Compound & Symmetry & System & Theory & Result \\
\hline
ordered HgSe0.5S0.5 & P-4m2 & fixed Cd2SeS cell & PBEsol & bulk modulus B 63 GPa \\
Li5AgO2S & P4/mmm & +1.5% uniaxial strain along [100] & optB88-vdW & CBM effective mass 0.96 m0 \\